Calculated properties

r2SCAN+rVV10//PBE0-D3(BJ) gives the gas-phase reaction Rh(C2H4)2Cp → Rh(C2H4)2 + Cp (remark: not checked against measurements) a reaction enthalpy at 298 K of 343.4 kJ/mol.
ωB97M-V//PBE0-D3(BJ) gives the gas-phase reaction Nb(CH3O)5 → Nb(CH3O)4 + CH3O (remark: not checked against measurements) a reaction enthalpy at 298 K of 366.8 kJ/mol.